Simulation summary

HSE06 (partly with r2SCAN force constants) + T-matrix and Boltzmann transport predicts that the Sb_{Si} defect in 3C-SiC (defect charge +1, concentration 1e20 cm⁻³, carrier-phonon scattering not included) (remark: the same calculation in r2SCAN missed its lab check on dopants that give free carriers; the defect's scattering is probably a little low; from a small supercell, whose images affect the defect strongly) has a mean phonon-defect scattering rate at 2 THz (force-constant perturbation only) of 0.010 ns⁻¹, a mean phonon-defect scattering rate at 3 THz (force-constant perturbation only) of 0.076 ns⁻¹, a mean phonon-defect scattering rate at 4 THz (force-constant perturbation only) of 0.36 ns⁻¹, a mean phonon-defect scattering rate at 6 THz (force-constant perturbation only) of 3.6 ns⁻¹, a mean phonon-defect scattering rate at 8 THz (force-constant perturbation only) of 27 ns⁻¹ and a mean phonon-defect scattering rate at 12 THz (force-constant perturbation only) of 18 ns⁻¹.